Crystal & Symmetry & System & Theory & Result \\
\hline
tetragonal Mo$_5$Cr$_4$ & No. 139 & tungsten substituting for molybdenum (WMo) (14-fold site), dopant: W, 6.67% & PBEsol & electronic density of states near the Fermi level (within about 0.4 eV) 0.792 states/eV per atom \\
triclinic SnGe$_{11}$Si$_4$ & No. 1 & neutral germanium vacancy (VGe) (site 11 of 11), 32-atom host supercell & WC & electronic density of states near the Fermi level (within about 0.4 eV) 0.188 states/eV per atom \\
Mg2GeSiO6 & P21/c & - & MS0 & computed E$_{gap}$ 4.96 eV \\
monoclinic Ge$_6$C & No. 12 & - & optB88-vdW & electronic density of states near the Fermi level (within about 0.4 eV) 0.065 states/eV per atom \\